With r2SCAN meta-GGA, we obtain for the (11-20) surface of PdNi3In6 (space group P3m1) (4.4 Å film) a work function of 4.37 eV.